Computed values

DFT-PBEsol run on β-Ge3N4 (P63/m) finished: energy of formation = -0.2 eV per atom [experiment: Ge3N4 (phase not stated): formation enthalpy = -15.7 kcal/mol (298 K)]